PBEsol on HSE06 geometries run on bixbyite indium sesquioxide, aluminum–aluminum complex (AlIn–AlIn), charge +1, spin 1/2, on the In site with 6 O at a mean 2.18 Å and the In site with 6 O at a mean 2.19 Å, about C1 symmetry, nucleus: In with 6 O at 2.11 to 2.32 Å, 2.32 Å from the atom with the most spin finished: C_Q(¹¹⁵In) = -150 MHz, local spin population from Voronoi analysis = -0.003 electrons
HSE run on InGaZnO4 (P2/m), W on In's site, Ga and Zn ordered in rows, charge +2, spin 1/2, on the In site with 6 O at a mean 2.19 Å, about Ci symmetry, nucleus: In with 6 O at 2.13 to 2.29 Å, 3.35 Å from the atom with the most spin, mean of 2 alike (remark: sensitive to the k-mesh) finished: C_Q(¹¹⁵In) = 165 MHz, EFG asymmetry parameter η = 0.45, local spin population from Voronoi analysis = 0.016 electrons, s-projected spin magnetization within the atom's PAW sphere = 0.013 electrons, p-orbital spin population in the atom's PAW sphere = 0.005 electrons, d contribution to the site's PAW-sphere spin magnetisation = 0.001 electrons
DD-PBE0 on HSE06 geometries run on gallium(III) nitride (GaN), iron–indium complex (FeGa–InGa), charge 0, spin 5/2, about Cs symmetry, nucleus: In with 4 N at 2.10 to 2.11 Å, part of the defect, 3.21 Å from the atom with the most spin finished: C_Q(¹¹⁵In) = 26.7 MHz, local spin population from Voronoi analysis = 0.009 electrons